First-principles data

Na2CsAs in Pmmn, #59, (1 1 1) facet; r2SCAN+rVV10; surface energy σ 0.35 J m-2
Cu5Ge in C2/m; DFT-r2SCAN; cell volume per atom 12.1 Å^3/atom
TaAlO4 in P2/c, #13; DFT-HSE06; formation enthalpy -3.03 eV/atom
Al4Si3O12 in Cmcm; r2SCANh; computed minimum vertical gap between the valence and conduction bands 6.24 eV; mass per unit volume 3.68 g/cc; ΔE vs. competing phases 100 meV atom⁻¹
RbHf4N5 in R-3m; DFT-PBEsol; mass per unit volume 11.09 g/cc; ΔE vs. competing phases 21 meV atom⁻¹; Fermi-level density of states 0.18 per eV per atom
AlYAs2 in I-42d, #122; HSE06+D3; formation enthalpy -0.88 eV/atom
Ga4AsPS3 in Pca2_1, #29; r2SCAN+rVV10; formation enthalpy -0.65 eV/atom
GaPt3Sb in P4/nmm, #129; DFT-r2SCAN; mass per unit volume 14.57 g/cc; ΔE vs. competing phases 115 meV atom⁻¹; cohesive energy per atom 4.87 eV/atom; Fermi-level density of states 0.23 per eV per atom
In14Hg6BaSe14 in P-6, #174; r2SCAN+rVV10; mass per unit volume 6.38 g/cc; ΔE vs. competing phases 101 meV atom⁻¹; cohesive energy per atom 2.86 eV/atom; Fermi-level density of states 0.35 per eV per atom
Al7OsRu5 in I4mm, #107; r2SCAN, from the Fermi surface; mean intraband plasma frequency 5.60 eV
Sn3TiO8 in P2/c, #13; r2SCAN+rVV10; bulk modulus B_0 211 GPa
HfSn3O8 in Pmn21; DFT-HSE06; computed minimum vertical gap between the valence and conduction bands 3.18 eV; computed SOC-corrected band gap 3.19 eV